Tm10S19 (P42/n, No. 86) by DFT-r2SCAN → volume per atom 19.5 Å3/atom
Cs4Mg3F10 (Cmce, No. 64) by DFT-r2SCAN → bandgap pressure coefficient α_P 144 meV/GPa, calculated band gap volume deformation potential -5.68 eV, calculated direct band gap deformation potential ∂E_g,dir/∂ln V -5.82 eV, hydrostatic bulk modulus 39.6 GPa
BiCo4O8 (C2/m, No. 12) by r²SCAN+U shifted to the HSE06 gap → refractive index at 20° from [001] at a wavelength of 589 nm 2.76, refractive index for 589 nm light polarised parallel to the b-axis 2.78, n (λ = 589 nm, E at 11° to a) 3.09
Li8IrO6 (R-3, No. 148) by DFT-r2SCAN → volume per atom 8.3 Å3/atom
LiMgCoF6 (P42nm, No. 102) by r²SCAN+U → energy separation to the next valence band of the same spin 0.00 eV
Sc2MgFe (P4/mmm, No. 123) by DFT-r2SCAN → principal component of the electric field gradient at the scandium site 1.21 ×10²¹ V/m², EFG asymmetry parameter η at the Sc site 0.00, unsigned quadrupole coupling constant (QCC) of Sc 6.46 MHz, highest pure quadrupole resonance frequency of scandium 1.38 MHz, principal component of the electric field gradient at the magnesium site -0.46 ×10²¹ V/m², EFG asymmetry parameter η at the Mg site 0.00
MgPtSn2 (P21/m, No. 11) by DFT-r2SCAN → NN Pt–Sn separation 2.77 angstrom, NN Mg–Pt separation 2.88 angstrom
Eu(NH3)2Br2 (C2/m, No. 12) by r²SCAN+rVV10 shifted to the HSE06 gap → refractive index n (λ → ∞) 1.61, high-frequency dielectric constant ε_∞ 2.61, n(589 nm) 1.65, long-wavelength refractive-index anisotropy 0.090, birefringence at a wavelength of 589 nm 0.111, Abbe number 22
ordered Mg0.5Hg0.5Cl2 (C2/m, No. 12) by r²SCAN + spin-orbit coupling → valence-band spin splitting 0.00 meV, α (VB spin splitting) 0.00 eV Å, conduction band spin-splitting energy 0.00 meV, conduction band spin splitting parameter α_c 0.00 eV Å
Pb4HgF10 (R-3m, No. 166) by DFT-r2SCAN → m* of holes parallel to the (001) plane 4.8 m_0, hole effective mass along c 37 m_0
TiNbPt6 (P4/mmm, No. 123) by DFT-r2SCAN → unsigned quadrupole coupling constant (QCC) of Nb 7.19 MHz, highest pure quadrupole resonance frequency of niobium 1.20 MHz
ammonium bromide phase IV by r²SCAN+rVV10 → C11 43.5 GPa, C12 14.5 GPa, C44 12.6 GPa
Tl2PdF4 (I4/mmm, No. 139) by r²SCAN shifted to the HSE06 gap → index of refraction at 589 nm for light polarized perpendicular to the c-axis 2.14, refractive index for 589 nm light polarised parallel to the c-axis 1.97
LaFe2Br8 (Cm, No. 8) by r²SCAN+U+rVV10 shifted to the HSE06 gap → refractive index for 589 nm light polarised parallel to the b-axis 2.15, n (λ = 589 nm, E at 18° to a) 2.14, refractive index at 12° from [001] at a wavelength of 589 nm 2.32
Sr6Ge2N (P21/c, No. 14) by DFT-r2SCAN → volume scaling exponent of the magnetic moment -0.04, hydrostatic bulk modulus 25.2 GPa
AcCm3N4 (Amm2, No. 38) by DFT-r2SCAN → total magnetization 21 μB per formula unit, μ_0M_s 1.76 T
LaNi2Si3 (I4/mmm) by DFT-r2SCAN → interband ε_2 averaged over 800–2500 nm 31
MgIrO4 (P21/c) by DFT-r2SCAN → magnetic moment per atom 0.00 μ_B/atom
ZrCu7Al5 (Imm2, No. 44) by DFT-r2SCAN → mean atoms-in-molecules (AIM) charge on Zr 1.44 e, mean atoms-in-molecules (AIM) charge on Cu -0.89 e, mean atoms-in-molecules (AIM) charge on Al 0.96 e
SrAu2Ga5 (C2/m, No. 12) by DFT-r2SCAN → volume per atom 20.1 Å3/atom
TiTa (P4/mmm, No. 123) by DFT-r2SCAN → formation energy from the elements 0.07 eV/atom
SrTe3S6 (Cmc21, No. 36) by r²SCAN+rVV10 → NN Te–S separation 2.37 angstrom, NN Sr–S separation 2.96 angstrom
SrScRh6B4 (Pmmm, No. 47) by DFT-r2SCAN → ρλ product along the least favorable axis 29.0 ×10⁻¹⁶ Ω m², transport spin polarization 7 %
CsTl6Bi2 (P4/mmm, No. 123) by r²SCAN+rVV10 → λ at the reflectance dip 690 nm, dip reflectance 56 %
Mg14CuBi (P-6m2, No. 187) by DFT-r2SCAN → ρλ product along the least favorable axis 18.0 ×10⁻¹⁶ Ω m²
BaMnMo2O8 (R-3) by r²SCAN+U → magnetic moment per atom 0.00 μ_B/atom
IrSe2 (C2/m) by DFT-r2SCAN → calculated band gap with SOC 0.00 eV [measured: IrSe2 (Pnma): optical gap 1.0 eV (300 K, direct, approximate)]
CsKAgP (P21/m, No. 11) by r²SCAN+rVV10 → per-atom electron population of the occupied Cs(5p) states 5.9, centroid of the occupied Cs 5p PDOS (E_VBM = 0) -9.60 eV, per-atom electron population of the occupied K(3p) states 6.0, centroid of the occupied K 3p PDOS (E_VBM = 0) -14.71 eV, per-atom electron population of the occupied Ag(4d) states 9.8, centroid of the occupied Ag 4d PDOS (E_VBM = 0) -4.09 eV
In2SnMoO8 (Cmmm, No. 65) by DFT-r2SCAN → C11 445 GPa, C12 35.9 GPa, C13 158 GPa, C22 279 GPa, C23 117 GPa, C33 392 GPa
TlAg2InTe4 (I-4, No. 82) by r²SCAN+rVV10 → formation energy from the elements -0.22 eV/atom
MgZr2Ga2 (P4/mbm, No. 127) by DFT-r2SCAN → unsigned quadrupole coupling constant (QCC) of Zr 29.7 MHz, highest pure quadrupole resonance frequency of zirconium 8.46 MHz, principal component of the electric field gradient at the gallium site -1.77 ×10²¹ V/m², EFG asymmetry parameter η at the Ga site 0.42, unsigned quadrupole coupling constant (QCC) of Ga 7.31 MHz, highest pure quadrupole resonance frequency of gallium 3.76 MHz
PbPd2O4 (I41/a, No. 88) by DFT-r2SCAN → bulk modulus 127 GPa